Calculated properties

At the ωB97M-V with measured sublimation enthalpies and rev-vdW-DF2's formation energy of the solid level, the reaction Ti(CH3)Cl3(g) + 4 SiH2Cl2(g) → TiSi2(s) + 2 SiCl2(g) + CH4(g) + 7 HCl(g) (remark: this method missed its lab check) shows a change in enthalpy on reaction, ΔH, at 298 K of 6.21 eV.

According to ωB97M(2) with measured sublimation enthalpies, the balanced reaction WCl6(g) + 3 CH3CH2OH(g) ⟶ W(s) + 6 HCl(g) + 3 CH3CHO(g) (remark: the same calculation in ωB97M-V missed its lab check) has a change in enthalpy on reaction, ΔH, at 298 K of 2.48 eV.

According to ωB97M(2) with measured sublimation enthalpies and rev-vdW-DF2's formation energy of the solid, the reaction Sc(N(CH3)2)3(g) + 1/3 Si3H8(g) → ScSi(s) + 3 CH3NCH2(g) + 17/6 H2(g) (remark: the same calculation in ωB97M-V missed its lab check) has a change in enthalpy on reaction, ΔH, at 298 K of 1.99 eV.

According to CCSD(T) with measured sublimation enthalpies and rev-vdW-DF2's formation energy of the solid, the reaction NiCp(NO)(g) + AlI3(g) + 9/2 H2(g) → NiAl(s) + CpH(g) + NH3(g) + H2O(g) + 3 HI(g) has a change in enthalpy on reaction, ΔH, at 298 K of -1.60 eV.

According to CCSD(T) with measured sublimation enthalpies, the reaction Rh(acac)(cod)(g) + 67/4 O2(g) → Rh(s) + 13 CO2(g) + 19/2 H2O(g) (acac: acetylacetonate, cod: 1,5-cyclooctadiene) has a change in enthalpy on reaction, ΔH, at 298 K of -73.64 eV.

At the ωB97M-V with measured sublimation enthalpies and rev-vdW-DF2's formation energy of the solid level, the reaction Co(acac)3(g) + 2 SiH4(g) → CoSi2(s) + 9/2 C2H2(g) + 6 CO(g) + 10 H2(g) (acac: acetylacetonate) (remark: this method missed its lab check) shows a change in enthalpy on reaction, ΔH, at 298 K of 14.63 eV.

According to CCSD(T) with measured sublimation enthalpies and rev-vdW-DF2's formation energy of the solid, the reaction 5 TiI4(g) + 4 SiCl4(g) + 18 H2(g) → Ti5Si4(s) + 16 HCl(g) + 20 HI(g) has a change in enthalpy on reaction, ΔH, at 298 K of 24.30 eV.

At the ωB97M-V with measured sublimation enthalpies and rev-vdW-DF2's formation energy of the solid level, the reaction Ti(CH3)2Cp2(g) + 5 Al(CH3)3(g) + 17/2 H2(g) → Al3Ti(s) + 2 AlCp(g) + 17 CH4(g) (remark: this method missed its lab check) shows a change in enthalpy on reaction, ΔH, at 298 K of -8.60 eV.

According to ωB97M-V with measured sublimation enthalpies and rev-vdW-DF2's formation energy of the solid, the reaction Ru(acac)3(g) + Al(CH3)3(g) → RuAl(s) + Hacac(g) + 2 CH3CCC(CH3)O(g) + 3/2 HCHO(g) + 3/2 CH4(g) + 1/2 H2O(g) (Hacac: acetylacetone (enol), acac: acetylacetonate) (remark: this method missed its lab check) has a change in enthalpy on reaction, ΔH, at 298 K of 2.95 eV.

At the CCSD(T) with measured sublimation enthalpies and rev-vdW-DF2's formation energy of the solid level, the reaction 5 Ti(CH3)Cl3(g) + 21/2 SiH3CH3(g) → Ti5Si3(s) + 15/2 SiH2Cl2(g) + 1/2 H2(g) + 31/2 CH4(g) shows a change in enthalpy on reaction, ΔH, at 298 K of -7.94 eV.

According to CCSD(T) with measured sublimation enthalpies and rev-vdW-DF2's formation energy of the solid, the reaction 3 Cu(P(CH3)3)Cp(g) + 4 Al(CH3)3(g) → Cu3Al(s) + 3 AlCp(g) + 3 P(CH3)3(g) + 12 CH3(g) has a change in enthalpy on reaction, ΔH, at 298 K of 22.49 eV.

At the ωB97M(2) with measured sublimation enthalpies and rev-vdW-DF2's formation energy of the solid level, the reaction 2 Al(C2H5)3(g) + 1/3 Ru3(CO)12(g) → RuAl2(s) + 6 C2H4(g) + 4 CO(g) + 3 H2(g) (remark: the same calculation in ωB97M-V missed its lab check) shows a change in enthalpy on reaction, ΔH, at 298 K of 5.47 eV.

At the CCSD(T) with measured sublimation enthalpies level, the reaction Ir(MeCp)(cod)(g) + 9/2 CH3OH(g) → Ir(s) + 7 C2H4(g) + 9/2 HCHO(g) (cod: 1,5-cyclooctadiene) shows a change in enthalpy on reaction, ΔH, at 298 K of 6.41 eV.

According to ωB97M(2) with measured sublimation enthalpies and rev-vdW-DF2's formation energy of the solid, the reaction 13 Al(CH3)3(g) + 5/2 [NiCl2]2(g) → Ni5Al3(s) + 10 Al(CH3)2Cl(g) + 19 CH3(g) (remark: the same calculation in ωB97M-V missed its lab check) has a change in enthalpy on reaction, ΔH, at 298 K of 14.86 eV.

At the ωB97M(2) with measured sublimation enthalpies level, the reaction Co(tmeda)Cl2(g) + 2/3 BH3(g) → Co(s) + CH3N(CH3)CHCHN(CH3)CH3(g) + 2/3 BCl3(g) + 2 H2(g) (tmeda: tetramethylethylenediamine) (remark: the same calculation in ωB97M-V missed its lab check) shows a change in enthalpy on reaction, ΔH, at 298 K of 1.09 eV.

At the ωB97M(2) with measured sublimation enthalpies and rev-vdW-DF2's formation energy of the solid level, the reaction 1/2 [Cu(iPr-amd)]2(g) + 3 Al(C2H5)3(g) → CuAl2(s) + Al(iPr-amd)(C2H5)2(g) + 7/2 C2H4(g) + 7/2 C2H6(g) (iPr-amd: N,N'-diisopropylacetamidinate) (remark: the same calculation in ωB97M-V missed its lab check) shows a change in enthalpy on reaction, ΔH, at 298 K of -1.67 eV.

According to ωB97M-V with measured sublimation enthalpies and rev-vdW-DF2's formation energy of the solid, the reaction MoCl5(g) + 13 SiHCl3(g) → MoSi2(s) + 11 SiCl4(g) + 13/2 H2(g) (remark: this method missed its lab check) has a change in enthalpy on reaction, ΔH, at 298 K of -6.37 eV.

According to ωB97M(2) with measured sublimation enthalpies, the reaction NiCp(NO)(g) + 5 NH3(g) → Ni(s) + 5 HCN(g) + 15/2 H2(g) + NO(g) (remark: the same calculation in ωB97M-V missed its lab check) has a change in enthalpy on reaction, ΔH, at 298 K of 9.31 eV.

According to ωB97M(2) with measured sublimation enthalpies and rev-vdW-DF2's formation energy of the solid, the reaction Ni(tmeda)Cl2(g) + 8/3 SiH3N(CH3)2(g) → NiSi2(s) + tmeda(g) + 2/3 SiHCl3(g) + 8/3 HN(CH3)2(g) + 7/3 H2(g) (tmeda: tetramethylethylenediamine) (remark: the same calculation in ωB97M-V missed its lab check) has a change in enthalpy on reaction, ΔH, at 298 K of -0.65 eV.

At the CCSD(T) with measured sublimation enthalpies and rev-vdW-DF2's formation energy of the solid level, the reaction 3/2 Ti(N(CH3)2)2Cl2(g) + 5 Al(C2H5)3(g) → TiAl(s) + 3 Al(N(CH3)2)(C2H5)2(g) + Al(C2H5)2Cl(g) + 1/2 TiCl4(g) + 7/2 C2H4(g) + 7/2 C2H6(g) shows a change in enthalpy on reaction, ΔH, at 298 K of 0.18 eV.

At the CCSD(T) with measured sublimation enthalpies level, the reaction MoCp2Cl2(g) + H2O2(g) → Mo(s) + 5/3 CpH(g) + 5/3 CO(g) + 1/6 O2(g) + 2 HCl(g) shows a change in enthalpy on reaction, ΔH, at 298 K of -0.22 eV.

According to ωB97M(2) with measured sublimation enthalpies, the reaction Cu(hfac)2(g) + 2 Zn(C2H5)2(g) → Cu(s) + 2 Zn(C2H5)(hfac)(g) + C2H4(g) + C2H6(g) (hfac: hexafluoroacetylacetonate) (remark: the same calculation in ωB97M-V missed its lab check) has a change in enthalpy on reaction, ΔH, at 298 K of -2.57 eV.

According to ωB97M(2) with measured sublimation enthalpies and rev-vdW-DF2's formation energy of the solid, the reaction 5 AlH3(N(CH3)3)(g) + 2 NiCp(NO)(g) → Ni2Al3(s) + 2 AlCp(g) + 5 N(CH3)3(g) + 5/2 H2(g) + 2 NH3(g) + 2 H2O(g) (remark: the same calculation in ωB97M-V missed its lab check) has a change in enthalpy on reaction, ΔH, at 298 K of -6.44 eV.

At the ωB97M-V with measured sublimation enthalpies and rev-vdW-DF2's formation energy of the solid level, the Mo(C6H6)2/SiH3Cl process 5 Mo(C6H6)2 (gas) + 6 SiH3Cl (gas) -> Mo5Si3 (solid) + 10 C6H6 (gas) + 3 SiCl2 (gas) + 9 H2 (gas) (remark: this method missed its lab check) shows a change in enthalpy on reaction, ΔH, at 298 K of -10.19 eV.

At the ωB97M(2) with measured sublimation enthalpies level, the reaction Pt(CH3)3Cp(g) + CH3CH2I(g) + 2 H2(g) → Pt(s) + CpH(g) + C2H4(g) + 3 CH4(g) + HI(g) (remark: the same calculation in ωB97M-V missed its lab check) shows a change in enthalpy on reaction, ΔH, at 298 K of -2.25 eV.

According to ωB97M-V with measured sublimation enthalpies, the reaction Ru(cymene)(chd)(g) + 23/2 O3(g) → Ru(s) + 16 CO2(g) + 17/2 H2(g) + 5/2 H2O(g) (chd: 1,3-cyclohexadiene, cymene: p-cymene) (remark: this method missed its lab check) has a change in enthalpy on reaction, ΔH, at 298 K of -93.15 eV.

At the ωB97M-V with measured sublimation enthalpies and rev-vdW-DF2's formation energy of the solid level, the reaction Ti(N(CH3)2)4(g) + 1/2 Si2H6(g) → TiSi(s) + 4 CH3NCH2(g) + 7/2 H2(g) (remark: this method missed its lab check) shows a change in enthalpy on reaction, ΔH, at 298 K of 3.54 eV.

At the CCSD(T) with measured sublimation enthalpies and rev-vdW-DF2's formation energy of the solid level, the reaction 5 Al(CH3CH(CH2)CH3)3(g) + NiCp2(g) → NiAl3(s) + 2 Al(CH3CH(CH2)CH3)2Cp(g) + 11 CH3C(CH2)CH3(g) + 11/2 H2(g) shows a change in enthalpy on reaction, ΔH, at 298 K of 4.57 eV.